1. AgAl2MgSr (010) surface [Imm2, orthorhombic], 9.0 Å film: HSE12s theoretical electronic band gap 0.0 eV
2. Y3AlO [Pm-3m], neutral O vacancy, 40-atom cell, from the pure elements: DFT (LDA) (remark: doubtful: it includes the strain energy of another functional's geometry) formation energy 7.2 eV
3. MoS3TeV [P-6m2, hexagonal], rhenium-for-molybdenum substitution (Re_Mo) (next to 6 S), 1 in 6: rVV10 substitution energy E_sub 1.4 eV
4. Fe6Ge4Zr (0001) surface [R-3m, rhombohedral], 6.6 Å film: PET-OMat-S (machine-learned potential) (remark: not the ground state) surface energy γ 1.3 J/m²
5. P2SeTeY2 [P-1, triclinic]: DFT-PBEsol cell volume per atom 22 A^3/atom
6. Fe14GaGe [Cmmm, orthorhombic]: DFT-PBEsol D(E) averaged from about 0.4 eV below to about 0.4 eV above EF 0.932 states/eV per atom, spin polarisation of the electronic states near the Fermi level 1.41 %, maximum spin magnetic moment on a single atom 2.348 Bohr magnetons
7. Ge2NbO8Y [I-4m2, tetragonal], iron-for-germanium substitution (Fe_Ge) (site 1 of 2), 1 in 6: DFT-HSE06 theoretical E_gap (HOMO-LUMO) 0.000 eV, maximum spin magnetic moment on a single atom 3.521 Bohr magnetons
8. Fe5Si [P-3m1, trigonal]: PBEsol+SOC theoretical electronic band gap 0.0 eV